Computed values

| crystal | symmetry | case | functional | adsorption energy of whole NH3 in the try's functional [eV] |
|---|---|---|---|---|
| Co2Te3O8 | C2/c | (111) surface | r²SCAN | -1.13 |